crystal, case, method, remark, result
bond cleavage in P2* to give 2 P* at the tetragonal MoSi₂(112) surface terminated by Si atoms, -, optB88-vdW//rev-vdW-DF2, the same calculation in rev-vdW-DF2 missed its lab check; the surface itself rearranges, activation energy from the adsorbed reactant 0.39 eV
Ti(CH₂)(CH₃)* → Ti(CH₃)* + CH₂* on Si-terminated C54-TiSi₂(111), -, RPBE//rev-vdW-DF2, -, activation energy from the adsorbed reactant 0.48 eV
CH₃NC(CH₃)NCH* → CH₃NC(CH₃)NC* + H* on Ru(0001), -, r²SCAN+rVV10//rev-vdW-DF2, the same calculation in rev-vdW-DF2 missed its lab check, activation energy from the adsorbed reactant 0.51 eV
the reaction Cu(C2H5)* → Cu(C2H4)* + H* on Cu(111), -, RPBE//rev-vdW-DF2, "the barrier may be too low, as DFT didn't follow the whole path", activation energy from the adsorbed reactant 0.95 eV
the reaction CH2NH* → CHNH* + H* on Si-terminated Mo3Si(110), -, rev-vdW-DF2, this method missed its lab check, activation energy from the adsorbed reactant 0.86 eV; energy of the activated complex relative to the reactant in the gas phase -0.84 eV
reaction Ru(acac)2(CO)* → Ru(acac)2* + CO* on Ru/Si-terminated CsCl-type RuSi(110), acac: acetylacetonate, optB88-vdW//rev-vdW-DF2, the same calculation in rev-vdW-DF2 missed its lab check, activation energy from the adsorbed reactant 1.06 eV
surface decomposition of SiH₂Br₂* to SiH₂Br* + Br* on the Si termination of TaSi₂(101̄2), -, optB88-vdW//rev-vdW-DF2, the same calculation in rev-vdW-DF2 missed its lab check; it probably has a faster way to split, activation energy from the adsorbed reactant 0.21 eV; energy of the activated complex relative to the reactant in the gas phase -0.62 eV
IrI₃* → IrI₂* + I* on Ir(111), -, optB88-vdW//rev-vdW-DF2, the same calculation in rev-vdW-DF2 missed its lab check, activation energy from the adsorbed reactant 0.28 eV
reaction cyclo[CH(SiH2)CHCHCHCH]* → cyclo[CH(SiH)CHCHCHCH]* + H* on Si-terminated ZrSi2(021) (axes c < a < b), -, rev-vdW-DF2, this method missed its lab check, activation energy from the adsorbed reactant 0.54 eV
splitting of surface-bound SiI₃OC(CH₃)(CHC(CH₃)(O)) into surface-bound acac and SiI₃ fragments on the NiSi₂(111) slab terminated by silicon, acac: acetylacetonate, RPBE//rev-vdW-DF2, "a lower, chelated state may have been missed; only an estimate, as no saddle converged", activation energy from the adsorbed reactant 0.98 eV
fragmentation of adsorbed Ru(CO)₄ into Ru(CO)₃ and CO adspecies on Al-terminated RuAl(100), -, RPBE//rev-vdW-DF2, it probably has a faster way to split, activation energy from the adsorbed reactant 0.03 eV; energy of the activated complex relative to the reactant in the gas phase -1.94 eV
CHNH₂* dissociation into NH₂* + CH* on the silicon-terminated (210) surface of TiSi (b < c < a setting), -, optB88-vdW//rev-vdW-DF2, the same calculation in rev-vdW-DF2 missed its lab check, activation energy from the adsorbed reactant 1.03 eV
Al–H bond scission of AlH* to Al* + H* over Mo(110), -, rev-vdW-DF2, this method missed its lab check, activation energy from the adsorbed reactant 0.15 eV
reaction Ni(tmeda)(C2H4)Cl* → Ni(tmeda)Cl* + C2H4* on Al/Ni-terminated NiAl(110), tmeda: tetramethylethylenediamine, RPBE//rev-vdW-DF2, "a bond is so stretched that an adsorbate may be little more than its pieces; only an estimate, as no saddle converged; the top lies below the separated reactants or products", activation energy from the adsorbed reactant -0.06 eV
bond scission in HCOOH* to give HCO* and OH* on Rh(111) with a pre-existing CH₂CHCH₂ adlayer of density 3.0 nm⁻², supercell area of 1.01 nm², rev-vdW-DF2, this method missed its lab check on clean surfaces' barriers, "activation energy from the adsorbed reactant 0.24 eV; reverse reaction barrier with respect to separately adsorbed products 0.48 eV; ETS(covered) − ETS(clean), both relative to the gas phase -0.07 eV"
SiFI₃(ads) → SiI₃(ads) + F(ads) on Si-terminated IrSi(011) (axes b < a < c), -, RPBE//rev-vdW-DF2, "the path may rise further; only an estimate, as no saddle converged; the reactant is unbound in this method, so this means little", activation energy from the adsorbed reactant 0.45 eV
the reaction Ni(dmap)* → Ni* + dmap* on Ni-terminated δ-Ni2Si(100) (axes b < a < c), dmap: 1-dimethylamino-2-propoxide, rev-vdW-DF2, this method missed its lab check, activation energy from the adsorbed reactant 1.29 eV
dissociation of adsorbed AlH₂ into adsorbed AlH and H on the Al/Co-terminated CoAl(110) surface, -, r²SCAN+rVV10//rev-vdW-DF2, the same calculation in rev-vdW-DF2 missed its lab check; the slab's lower magnetic state isn't used, activation energy from the adsorbed reactant 0.04 eV
the reaction BN* → B* + N* on Ni/Si-terminated NiSi(111), -, r²SCAN+rVV10//rev-vdW-DF2, "the same calculation in rev-vdW-DF2 missed its lab check; the barrier may be far too high, as the path may not begin at the reactant's lowest pose", activation energy from the adsorbed reactant 1.65 eV
dissociation of adsorbed TiNBr₃ into adsorbed TiNBr₂ and Br on the N/Ti-terminated TiN(100) surface, -, optB88-vdW//rev-vdW-DF2, the same calculation in rev-vdW-DF2 missed its lab check, activation energy from the adsorbed reactant 0.47 eV
"*WOCl₄ → *WCl₄ + *O on t-WSi₂(112) (tetragonal phase, Si-terminated)", -, r²SCAN+rVV10//rev-vdW-DF2, "the same calculation in rev-vdW-DF2 missed its lab check; the surface itself rearranges; a lower path, on which other bonds change too, may exist; a reactant or product has no intact minimum", activation energy from the adsorbed reactant 0.97 eV; energy of the activated complex relative to the reactant in the gas phase -1.58 eV
MoNI₃(ad) → MoNI₂(ad) + I(ad) on β-Mo₂N(001) (Mo/N-terminated), -, rev-vdW-DF2, this method missed its lab check; the program warned about an electronic state, activation energy from the adsorbed reactant 0.04 eV
the reaction CH3C(CH3)OH* → CH3C(CH2)OH* + H* on Co(0001), -, RPBE//rev-vdW-DF2, -, activation energy from the adsorbed reactant 0.53 eV
cyclo[C(CH₂CH₃)(SiCl)CHCHCHCH]* ⟶ cyclo[C(CH₂CH₃)(Si)CHCHCHCH]* + Cl* on CoSi₂(111) with Si termination, -, RPBE//rev-vdW-DF2, "the saddle has no imaginary mode on a rigid slab; a lower path, on which other bonds change too, may exist; the barrier may be too low, as DFT didn't follow the whole path", activation energy from the adsorbed reactant 0.97 eV